DFT results

HSE predicts that the C–N complex (C_Si–Nᵢ) in diamond cubic Si (lowest-energy configuration for each charge state) has a lowest diagonal component of the elastic dipole tensor in its principal axes, for charge state -1 and a Fermi level at the valence band edge (positive if it swells the crystal) of -15.7 eV, a P2 (principal elastic dipole components ordered P1 ≤ P2 ≤ P3, positive = expansive), q = -1, EF = E_VBM of -15.0 eV and a highest principal component of the elastic dipole tensor, P_max (charge state -1, Fermi level at the valence band maximum, positive for expansion of the host) of 2.2 eV.
LAK on r2SCAN geometries gives an O atom (bonded to 2 In and 2 Zn; to 2 In and 1 Zn without the defect; 3.32 Å from the defect) at interstitial H (charge -1; as a hydroxyl; nearest metals In at 2.5 Å, In at 2.7 Å, Zn at 2.8 Å, Zn at 2.8 Å and In at 2.9 Å) in amorphous 2:1:1 indium-gallium-zinc oxide (remark: such values missed their lab check; a learned potential made the glass; the structure isn't a minimum in HSE06; metals trap two of the electrons, and in HSE06 such forms are almost never as stable as charge +1; includes a lasting rearrangement of the glass) a ¹⁷O NMR quadrupolar coupling parameter C_Q of -1.61 MHz.
r2SCAN ΔSCF gives Y replacing Si (Y_Si) in α-quartz SiO₂ (charge -1, atom: Si with 4 O at 1.57 to 1.64 Å, 3.3 Å from the defect) (remark: such values missed their lab check; the frozen core may make Si's shifts 10 to 20% too large) a binding-energy shift of the Si 2p photoemission peak from its position in the defect-free material of -1.60 eV, a Si 2p initial-state CLS vs. defect-free bulk of -1.51 eV and a final-state contribution to the Si 2p core-level shift relative to the perfect crystal of -0.09 eV.
HSE gives the N–H complex (N_O–Hᵢ) in sinoite (Si₂N₂O) (charge +1, spin 1/2, about Cs symmetry, nucleus: Si with 4 N at 1.70 to 1.78 Å, 1.78 Å from the atom with the most spin, mean of 2 alike) (remark: the isotropic part lacks core polarization) an eigenvalue of A(²⁹Si) closest to zero of 26.9 MHz, a ²⁹Si principal hyperfine coupling constant (intermediate in magnitude) of 28.0 MHz and a ²⁹Si HF tensor principal value Aii (largest in magnitude) of 28.6 MHz.
DD-PBE0 gives one N atom replacing one O atom in a-InGaZnO₄ (original O coordination: 1 Ga at 1.89 Å, 2 Zn at 2.07 and 2.15 Å, 1 In at 2.13 Å, electron chemical potential at the CBM, referred to half a molecule each of N₂ and O₂) (remark: a learned potential made the glass; not checked against measurements, and a related check on crystals missed; a single hole may be bound too weakly; one site in one model) a ΔEf (charge 0) of 4.68 eV.
r2SCAN + Landauer transport gives the fcc Rh(111) / 4 atomic planes of W2N (fcc metal with ordered N in half of its octahedral holes)(001) / fcc Rh(111) junction (films in order from the bottom, supercell of 15/5/15 surface cells, strained ≤ 2% to match, close-packed rows of each film at 4° then 4° to those of the film below, no misorientation between the two leads) (remark: this method missed its lab check on sharp joins of pure metals; an idealized interface; a layer is distorted or partly rebuilt; it has moments that may be an artifact; a lower structure may exist) a specific resistance of 2.66 fΩ m², a ⟨R⟩, average electron reflection probability of 85.6 % and a specific Landauer conductance (per unit area) of 0.3220 ×10¹⁵ S/m².
r2SCAN on r2SCAN+rVV10 geometries predicts that a surface Ru atom (bonded to H and 9 Ru; level with the adsorbate-free surface's top heavy atom; one of 6 alike) beside reacted PH3 (split into P (on Ru) and 3 × H (on Ru)) on bare Ru(0001) (coverage 0.99 per nm²) (remark: other products may be lower) has a Bader charge on Ru in the ground state of 0.02 e and a final-state Bader charge of Ru, including the core-hole charge of -0.27 e.
PBE0-D3(BJ) on r2SCAN+rVV10 geometries gives the reaction Si-H + H2O → Si-OH + H2 of one molecule with one Si-H bond in amorphous Si₄₆N₃₂C₂₆H₂₈ (SiCN:H, [H] = 21 at.%) (one representative 1.46 Å bond, attacked Si coordinated by 1 H and 3 N, leaving H by 1 Si) (remark: the glass is a bond-switching model; this glass's gap and easiest reactions may be those of defects) a calculated HOMO–LUMO gap at Γ of the initial molecule-free cell of 4.64 eV, a calculated Eg (supercell, Γ, pre-reaction complex) of 4.71 eV, a calculated Γ-point band gap of the cell at the transition state of 4.65 eV and a calculated product-state energy gap of the cell at the Gamma point of 4.60 eV.
r2SCAN+rVV10 predicts that the etch step *SnF + HF(g) → *SnF-F + H (on 1 O) (HF splitting its H-F bond) on fluorinated rutile SnO2(110), with 4.7 terminal F and 4.7 bridging F per nm² (cell area 1.29 nm²) (remark: sensitive to the slab's thickness) has a Sn-F distance at the transition state (a bond that the reaction forms) of 2.09 Å, a scissile F–H bond length in the transition structure of 1.13 Å and a TS imaginary frequency (lower bound) of 384 cm^-1.
r2SCAN with semicore states predicts that an O atom (bonded to 2 In and 2 Zn at 1.90 to 2.35 Å) in amorphous 4:2:3 indium-gallium-zinc oxide (defect-free, melt-quenched sample 5) (remark: such values missed their lab check; a learned potential made the glass) has a ¹⁷O NMR quadrupolar coupling parameter C_Q of 1.12 MHz.
TASK predicts that an O vacancy near the interface of amorphous Al2O3 on amorphous InGa3Zn2O8 (2.8 Å into the amorphous InGa3Zn2O8 from interface 2, at a site bonded to 3 Ga + 1 Zn) (remark: one site in one model; the glass itself may hold the carrier; a lower structure may be missing; the same calculation in HSE06 missed its lab check) has an E(+2/0) − EV, with EV of amorphous InGa₃Zn₂O₈ of 2.30 eV.
transition-state theory on rev-vdW-DF2//r2SCAN+rVV10 predicts that tricarbonyl(cycloheptatriene)molybdenum adsorbed on a full inhibitor layer of aniline (bound by aniline + OH* → C6H6N* + H2O; 4.5 per nm²), less one molecule per cell, on OH-terminated amorphous Al₂O₃ (7.2 OH nm⁻²) (1.11 nm² surface unit cell, gas-phase pressure of 10 Pa) (remark: not checked against measurements; one patch of a glass that a learned potential made; the slab has a lower form; with estimated vibrations) has a log10(equilibrium coverage) of the molecularly adsorbed species at 250 °C, as a fraction of sites and with reactions neglected of -9.0.
ωB97M-V//ωB97X-D3(BJ) predicts that the gas-phase dissociation ZnEt2(PMe3)⁺ → ZnEt2 + PMe3⁺ (remark: not checked against measurements) has an E_diss at 0 K of 1.38 eV.
r2SCAN with HSE06 band edges predicts that Mg replacing Zr (Mg_Zr) in t-ZrO₂ has a zero-phonon energy for electron capture at a centre of charge +2 of 4.80 eV, a reorganization energy for electron capture by the q = +2 defect of 4.01 eV, an average phonon energy for electron capture in charge state +2 of 41 meV and a classical NMP barrier (e⁻ capture, initial charge state +2) of 0.04 eV.
HSE predicts that Mg,O-codoped wurtzite Al₀.₆₇Sc₀.₃₃N with 2.08% of the cation sites occupied by Mg and 2.08% of the anion sites by O (cell and ions relaxed to zero stress, one Al₃₁Sc₁₆MgN₄₇O SQS cell, single ferroelectric domain) (remark: not checked against measurements) has an elastic stiffness constant C11 of 311 GPa, an elastic stiffness constant C12 of 149 GPa, an elastic stiffness constant C13 of 134 GPa, an elastic stiffness constant C33 of 197 GPa and an elastic stiffness constant C44 of 105 GPa.
HSE06 ΔSCF on r2SCAN+rVV10 geometries predicts that an N atom (in C3H8N; bonded to 2 C, and to 2 Zn of the surface) of the adsorbed product of the step Hf(NEtMe)4 → Hf(NEtMe)3* + NEtMe* on bare wurtzite ZnO(10-10) (coverage 0.75 per nm²) (remark: its lab check passed, but had no case like this; the product may have lower forms) has an EB(N 1s) (adsorbate-free surface E_vac = 0, calibrated to one experimental line) of 402.86 eV.
ωB97M-V//ωB97X-D3(BJ) gives the gas-phase fragmentation reaction [GeCl₂(C₂H₄)]⁺ → [C₂H₄]⁺ + GeCl₂ (remark: not checked against measurements) an E_diss at 0 K of 1.56 eV.
r2SCAN-D4//ωB97X-D3(BJ) gives dissociative electron attachment to gas-phase FeI yielding I⁻ and Fe (remark: not checked against measurements; a ground state's spin is unsure) a thermochemical threshold at 0 K of -0.42 eV.
r2SCAN on r2SCAN+rVV10 geometries gives the reaction Si-O + H2 → Si-H + H-O of one molecule with one Si-O bond in OSG network (SiCOH) of composition Si₃₂C₁₆O₄₈H₃₂ whose bridging units are 25% CH₂ (single site chosen for a low-energy transition state: bond length 1.63 Å, Si under attack with 3 O and 1 C neighbors, departing O with 2 Si neighbors and a bond angle of 127°) (remark: not checked against measurements; the glass is a bond-switching model) an energy of the molecular precursor state relative to the gas-phase molecule plus the empty glass of 0.02 eV.
B2GP-PLYP-D3(BJ)//ωB97X-D3(BJ) predicts that the gas-phase dissociative ionization e⁻ + HfF4(py) → HfF3(py)⁺ + F + 2 e⁻ (py: pyridine) (remark: not checked against measurements) has a thermochemical threshold at 0 K of 12.18 eV.
transition-state theory on RPBE with r2SCAN+rVV10's prefactor predicts that a single Cu adatom at an Si-substituted B-type step of Cu(111), with every second edge atom replaced by Si (remark: the same calculation in r2SCAN+rVV10 missed its lab check on barriers; the added element's arrangement is assumed) has a hopping rate per path for step descent at 25 °C of 3.7e+08 s⁻¹, a hopping rate per path for step descent at 100 °C of 2.1e+09 s⁻¹, a hopping rate per path for step descent at 250 °C of 1.6e+10 s⁻¹ and a hopping rate per path for step descent at 400 °C of 4.7e+10 s⁻¹.
ωB97M-V without VV10//ωB97X-D3(BJ) predicts that gaseous Mo(NCMe) (name: (acetonitrile)molybdenum) (remark: not checked against measurements) has a static electronic polarizability (αxx + αyy + αzz)/3 of 13.7 Å^3.
GGA-PBEsol predicts that O_i defect in an MIM stack, W(110)/a-Al₂O₃/W(110) (interface #1, 2.2 Å from the electrode's outermost atomic layer, 8.8×10¹³/cm²) (remark: one site in one model) has a ΔN_Bader of the electrode due to the defect (positive for electrons gained) of -1.04 and a net Bader charge of the O atom of -1.57 e.
HSE06 on r2SCAN geometries predicts that an In atom (bonded to 5 O; 3.98 Å from the defect) at an O vacancy holding one H (charge -1; as H on metal; the missing O was bonded to 3 In and 1 Ga; nearest metals Ga at 1.7 Å, In at 1.8 Å, In at 2.5 Å, Ga at 3.6 Å and Ga at 3.7 Å) in amorphous In-Ga oxide (In:Ga = 1:1) (remark: such values missed their lab check, which had only other elements; a learned potential made the glass; metals trap two of the electrons, and in HSE06 such forms are almost never as stable as charge +1) has a ¹¹⁵In quadrupolar coupling constant C_Q of -399 MHz.